crystal & space group & system & theory & distance from the Cl defect atom to the nearest Al site of the perfect lattice [angstrom] \\
\hline
orthorhombic Al₆Re intermetallic & #63 & rearranged defect that replaces one Al with Cl & r²SCAN & 1.12 \\
Al3Ti & I4/mmm & Cl on Al's site near Al on Ti's site, D022 structure & r²SCAN & 0.18 \\